First-principles data

HSE06 run on diantimony tritelluride, phosphorus-on-tellurium substitution (3-fold site) in a sheet, 8.33% P finished: calculated maximum bandgap in the neighbourhood of the Fermi energy = 0.966 eV, calculated E_LUMO − E_HOMO = 0.000 eV, total spin moment ms of the cell = 0.999 Bohr magnetons, largest local spin magnetic moment μ_spin = 0.114 Bohr magnetons